Calculated properties

At the HSE06 level, monoclinic BaCuB2O5 (C2, No. 5) (lattice parameters and atomic positions from r2SCAN+D3) (remark: on the structure from r²SCAN+D3) shows a high-frequency dielectric constant of 2.96.